First-principles data

- ordered Cd0.5Zn0.5S(11-20) slab [#156], 7.9 Å slab: HSE06@PBE EA 3.72 eV
- YScN2(110) slab [#123], 4.7 Å slab: PW91 EA 2.43 eV
- LaSO(110) slab [#64], 13.4 Å slab: HSE06+D3(BJ) EA 1.34 eV
- AlGa2Se2S, sheet: LDA EA 3.79 eV
- Na4ZrCO6(100) slab [#5], 4.7 Å slab: HSE06@PBE EA 1.48 eV
- ZrSeS2, freestanding sheet: LAK (remark: doubtful) EA 4.67 eV
- ZrOS(001) slab [#198], 8.5 Å slab: LDA EA 3.24 eV
- KSbO3 [R-3], (10-11) surface, 9.1 Å film: PBEsol+D3 EA 1.68 eV